Simulation summary

| Crystal | Space group | System | Theory | Remark | Electron affinity (EA) [eV] |
|---|---|---|---|---|---|
| GaAl₄P₂Sb₃ | #8 | (010) facet, 8.3 Å thick film | HSE03 | - | 4.1 |
| LiFeO₃ | #52 | (100) facet, 4.8 Å thick film | r²SCAN | not the ground state | 6.4 |
| ThTlTe₂Br | #11 | (100) facet, 9.1 Å thick film | r²SCAN | - | 4.3 |
| K2HOBr | P21/m | (100) surface, 19.0 Å film | WC | - | 1.1 |
| Hf₂PtNiSi₂ | #160 | (11-20) facet, 10.4 Å thick film | TASK | - | 3.5 |
| Ca₂HfPbO₆ | #14 | (010) facet, 5.8 Å thick film | GGA-PBEsol | - | 4.0 |
| CdCl₂ (cadmium chloride) | #166 | two-dimensional crystal, 5L | HSE06@PBE | - | 4.0 |
| Cs3Bi2Cl9 | P321 | (10-11) surface, 10.8 Å film | DFT-LDA | - | 3.6 |
| ZrSnS₄ | #26 | two-dimensional crystal, 2L | rVV10 | - | 6.5 |
| SnGe2 | Imma | (100) surface, 8.4 Å film, hydrogen-capped | r²SCAN | - | 3.6 |
| H₄NI | #129 | two-dimensional crystal, 2L | DFT-LDA | - | 2.8 |
| Hg₃S₂Se | #36 | (010) facet, 10.9 Å thick film | HISS+SOC | - | 4.7 |
| K₄HgP₂ | #166 | (11-20) facet, 11.2 Å thick film | GGA-PBEsol | - | 2.1 |
| Mg₃SSe₂ | #71 | (100) facet, 9.5 Å thick film | r²SCAN | - | 3.5 |
| ScBi2S4Cl | C2/m | (010) surface, 9.8 Å film | HISS | - | 4.6 |
| PbBiO₂F | #11 | (100) facet, 12.3 Å thick film | MS-B86bl | - | 2.3 |
| ScSiSe₃ | #148 | two-dimensional crystal, thickness 1 layer | rMS-RPBEl | - | 4.6 |
| Ti₃Pt₃Ge₂Si | #44 | (100) facet, 8.3 Å thick film | WC | - | 3.9 |
| InGaSSe | #156 | two-dimensional crystal, thickness 1 layer | HISS | doubtful | 4.1 |
| Hf2Zr3S7Se3 | - | V substituting for Hf (next to 2 S and 4 Se) in a sheet, 1 in 4 | HSE12s | - | 5.7 |
| Sr₂SnO₄ (strontium orthostannate) | #64 | (110) facet, 7.8 Å thick film | HSE | - | 1.9 |
| Cs2MnCl6 | Fm-3m | (110) surface, 10.7 Å film | GGA-PBEsol | - | 5.4 |
| KBr₃ (potassium tribromide) | #2 | (110) facet, 10.9 Å thick film | GGA-PBEsol | - | 4.6 |
| InGa₃PAs₃ | #1 | (010) facet, 8.1 Å thick film | r²SCAN | - | 3.9 |
| SrBi2O6 | P-31m | (11-20) surface, 5.6 Å film | optB88-vdW | - | 6.5 |
| GeTe (germanium telluride) | - | (100)-oriented film, with a thickness of about 12 Å | DFT-LDA | - | 4.0 |
| K₂MnH₆ | #225 | (110) facet, 5.7 Å thick film | HSE | - | 1.8 |
| CdHg₄Se₂Te₃ | #160 | (11-20) facet, 4.5 Å thick film | HSE | - | 3.7 |
| rock-salt AgF | Fm-3m | (001) surface, 9.8 Å film | r²SCAN | - | 6.0 |
| Ge₂STe | #26 | two-dimensional crystal, thickness 1 layer | rVV10 | - | 3.6 |
| Bi₂Sb₂Se₃Te₃ | - | two-dimensional crystal | r²SCAN | - | 4.9 |
| LaBrI₂ | #63 | two-dimensional crystal, 2L | rVV10 | - | 4.1 |